First-principles data

At the r2SCAN level, La4Ir11 in C2/m shows a theoretical density of 15.74 g cm⁻³, a decomposition energy (negative if stable) of 77 meV per atom, an E_coh of 6.82 eV/atom and an electronic density of states at the Fermi level N(E_F) of 0.78 per eV per atom.